First-principles data

Compound  System  Functional  B–C distance (bond formed in the reaction) [Å]  Mayer bond index of the B-C bond that the reaction creates
gas-phase GaH2(CH3)···BH3 adduct formed prior to ligand exchange to GaH3 and BH2CH3  multiplicity = 1  ωB97X-D3(BJ)  3.50  0.00
an intermediate of the gas-phase ligand exchange GaH(C2H5)2 + BH3 → GaH2(C2H5) + BH2CH2CH3  singlet, with both the old and the new bonds  ωB97X-D3(BJ)  1.68  0.82